At the PBEsol level, SrCaCd4Sb4 (space group C2/m) shows an energy relative to the composition-weighted average of CaCd2Sb2 and SrCd2Sb2 in their P-3m1 forms of 3.382 meV/atom.